DFT results

According to r2SCAN with HSE06 band edges, the barium vacancy (V_Ba) in trigonal Ba1 Ge1 O6 Te1 in P312 has a no. of unpaired electrons for defect charge +4 of 0.00, a no. of unpaired electrons for defect charge +3 of 1, a no. of unpaired electrons for defect charge -1 of 1 and a no. of unpaired electrons for defect charge -2 of 0.00.